First-principles data

[DFT (r2SCAN)] RaTcH9 (P63/mmc): electric field gradient (EFG) Vzz at radium nuclei = -6.74 ×10²¹ V/m², asymmetry parameter η of the Ra EFG tensor = 0.00, electric field gradient (EFG) Vzz at technetium nuclei = 1.61 ×10²¹ V/m², asymmetry parameter η of the Tc EFG tensor = 0.00, magnitude of CQ(Tc) = 5.03 MHz, maximum technetium nuclear quadrupole resonance (NQR) frequency = 0.839 MHz
[r²SCAN+rVV10] Rb3NaCe2Se6 (C2/m): formation energy = -1.72 eV per atom
[r²SCAN+rVV10] Na2SrCl4 (Cmcm): cell volume per atom = 24.2 Å3/atom
[hybrid DFT (HSE06)] Sr2La2CoFeO8 (Pm): max. abs. magnetic moment per Fe atom (within atomic spheres) = 3.87 Bohr magnetons, max. abs. magnetic moment per Co atom (within atomic spheres) = 1.89 Bohr magnetons, max. abs. magnetic moment per O atom (within atomic spheres) = 0.13 Bohr magnetons
[DFT (r2SCAN)] Ba3Au4Si4 (C2/m): ε″ (interband, 0.5 eV) = 49, ε″ (interband, 0.75 eV) = 32, ε″ (interband, 1 eV) = 28, ε″ (interband, 1.25 eV) = 21, ε″ (interband, 1.5 eV) = 16, ε″ (interband, 2 eV) = 11
[r²SCAN+rVV10] GePO3F (P21/c): mean net atomic charge of Ge from Bader analysis = 1.46 e, mean net atomic charge of P from Bader analysis = 3.91 e, mean net atomic charge of O from Bader analysis = -1.51 e, mean net atomic charge of F from Bader analysis = -0.84 e
[DFT (r2SCAN)] V4ZnAsN2 (P-6m2): mean net atomic charge of V from Bader analysis = 1.26 e, mean net atomic charge of Zn from Bader analysis = -0.59 e, mean net atomic charge of As from Bader analysis = -0.95 e, mean net atomic charge of N from Bader analysis = -1.75 e
[r²SCAN+rVV10] Ba2TbInSe5 (Cmc21): cell volume per atom = 29.7 Å3/atom
[DFT (r2SCAN)] ScZr2TiO (P4/mmm): electric field gradient (EFG) Vzz at scandium nuclei = -1.35 ×10²¹ V/m², asymmetry parameter η of the Sc EFG tensor = 0.00, magnitude of CQ(Sc) = 7.18 MHz, maximum scandium nuclear quadrupole resonance (NQR) frequency = 1.54 MHz, electric field gradient (EFG) Vzz at zirconium nuclei = 2.24 ×10²¹ V/m², asymmetry parameter η of the Zr EFG tensor = 0.34
[r²SCAN+rVV10] Ba7SbS5 (Cmcm): shortest Ba–S bond length = 3.10 Å, shortest Ba–Sb bond length = 3.45 Å
[DFT (r2SCAN)] BaAg2Sn2 (C2/m): mean net atomic charge of Ba from Bader analysis = 1.29 e, mean net atomic charge of Ag from Bader analysis = -0.39 e, mean net atomic charge of Sn from Bader analysis = -0.26 e
[DFT (r2SCAN)] KTP-type KGa(PO4)F: E(VB) − E(VB−1) = 0.00 eV
[r²SCAN+rVV10] Tl3La3NpS8 (R-3m): cell volume per atom = 30.2 Å3/atom
[DFT (r2SCAN)] ScTi5Ru6 (Immm): average interband contribution to Im(ε) in the 800–2500 nm range = 13
[r²SCAN+rVV10] SiSe2 (I-42d): electric field gradient (EFG) Vzz at silicon nuclei = 0.74 ×10²¹ V/m², asymmetry parameter η of the Si EFG tensor = 0.00, electric field gradient (EFG) Vzz at selenium nuclei = -33.4 ×10²¹ V/m², asymmetry parameter η of the Se EFG tensor = 0.63
[DFT (r2SCAN)] SrRh3P3 (C2/m): shortest Rh–P bond length = 2.22 Å, shortest Sr–P bond length = 3.21 Å